DFT results

[DFT-HSE06] La4SnGe3 in Cm, -1% biaxial strain in the (010) plane: cell volume per atom = 28 Å^3/atom
[DFT-r2SCAN] tetragonal MgZn2SSe2 in No. 119, +2% biaxial strain in the (100) plane: cell volume per atom = 23 Å^3/atom